Q: What does GGA-PBE give for Ge5C(100) surface (Imm2, No. 44) (3.8 Å film)?
A: The mean distance to the nearest neighbour is 2.093 Å, the distance between the film's outermost nuclei is 3.044 Å and the shortest distance between two atoms is 1.907 Å.

Q: What does r²SCAN give for ordered Na2S0.5Se0.5(101) surface (P4/mmm, No. 123) (11.5 Å film)?
A: The mean distance to the nearest neighbour is 2.827 Å, the distance between the film's outermost nuclei is 9.400 Å and the shortest distance between two atoms is 2.783 Å.

Task: estimate the PBE+D3(BJ) result for a free-standing 2D crystal of HfTe2 (P6_3mc, No. 186) (3 layers).
Answer: mean distance to the nearest neighbour 2.874 Å, height between the outermost atoms 17.10 Å and mean spacing of the layers 6.750 Å

Task: estimate the PBE+D3(BJ) result for a free-standing 2D crystal of γ-InSe (3 layers).
Answer: mean distance to the nearest neighbour 2.659 Å, height between the outermost atoms 21.96 Å and mean spacing of the layers 8.295 Å

Task: estimate the GGA-PBEsol result for NaBiS2(11-20) surface (R-3m, No. 166) (8.0 Å film).
Answer: mean distance to the nearest neighbour 2.622 Å, distance between the film's outermost nuclei 5.960 Å and shortest distance between two atoms 2.561 Å

Q: What does GGA-PBEsol give for the (11-20) surface of ScGaN2 (P3m1) (5.0 Å film)?
A: The mean distance to the nearest neighbour is 1.929 Å, the distance between the film's outermost nuclei is 3.469 Å and the shortest distance between two atoms is 1.856 Å.

Q: What does GGA-PBEsol give for PdNiGe2(100) surface (Pmn2_1, No. 31) (5.3 Å film)?
A: The mean distance to the nearest neighbour is 2.354 Å, the distance between the film's outermost nuclei is 3.554 Å and the shortest distance between two atoms is 2.299 Å.

Task: estimate the GGA-PBE result for Na3Cl2Br(11-20) surface (P-6m2, No. 187) (4.0 Å film).
Answer: mean distance to the nearest neighbour 2.670 Å, distance between the film's outermost nuclei 2.680 Å and shortest distance between two atoms 2.628 Å

Q: What does GGA-PBE give for ordered MgS0.5Se0.5(11-20) surface (P3m1, No. 156) (6.2 Å film)?
A: The mean distance to the nearest neighbour is 2.452 Å, the distance between the film's outermost nuclei is 4.568 Å and the shortest distance between two atoms is 2.374 Å.

Q: What does GGA-PBE give for cristobalite-like BAsO4(100) surface (6.9 Å film)?
A: The mean distance to the nearest neighbour is 1.500 Å, the distance between the film's outermost nuclei is 7.161 Å and the shortest distance between two atoms is 1.408 Å.

Q: What does GGA-PBEsol give for ordered Hf0.5Ti0.5N(10-10) surface (P-3m1, No. 164) (7.9 Å film)?
A: The mean distance to the nearest neighbour is 2.120 Å, the distance between the film's outermost nuclei is 6.468 Å and the shortest distance between two atoms is 2.053 Å.

Q: What does GGA-PBEsol give for the (110) surface of Li2ScAg2 (C2/m) (6.9 Å film)?
A: The mean distance to the nearest neighbour is 2.687 Å, the distance between the film's outermost nuclei is 7.212 Å and the shortest distance between two atoms is 2.620 Å.